compound	case	functional	remark	equilibrium charge state with E_F = E_VBM of GaAs [e]	charge state with the lowest formation energy for E_F at the CBM of GaAs [e]
HfO2/GaAs(110) with As_Ga near the interface	distance 4.9 Å into GaAs from interface 2, (110) lower face of GaAs meeting HfO2, site coordinated by 4 As	TASK	one site in one model; shallow levels aren't counted	2	-2